Within HSE03, BaSr5Si2O10 (space group Fmm2, orthorhombic) (remark: doubtful: it includes the strain energy of another functional's geometry) is found to have an energy of mixing from Ba3SiO5 and Sr3SiO5 in the I4/mcm structure of 19.45 meV/atom.